First-principles data

ruthenium monosilicide (Pm-3m, cubic), one-dimensional strain normal to (111), laterally clamped by r2SCAN (remark: past the first instability in r2SCAN) → length of the most stretched Ru–Si bond at 9% tensile strain 2.750 Å, length of the most stretched Ru–Si bond at 12% tensile strain 2.826 Å, length of the most stretched Ru–Si bond at 15% tensile strain 2.901 Å, length of the most stretched Ru–Si bond at 18% tensile strain 2.977 Å, length of the most stretched Ru–Si bond at 21% tensile strain 3.053 Å, length of the most stretched Ru–Si bond at 24% tensile strain 3.128 Å